At the r²SCAN+rVV10 level, an inhibitor layer of tris(dimethylamino)(methyl)silane (bound by SiMe(NMe2)3 → SiC5H15N2* + C2H6N*) on clean (110) facet of Mo (0.7 molecules per nm² in a 1.54 nm² surface cell) shows a mean silicon-molybdenum bond length to the surface of 2.54 Å, a mean nitrogen-molybdenum bond length to the surface of 2.31 Å, an average Bader charge on each molecule's largest adsorbed fragment of -0.39 e and a μ_cell(inhibited) − μ_cell(uninhibited), positive for the positive end outward of 1.11 e Å.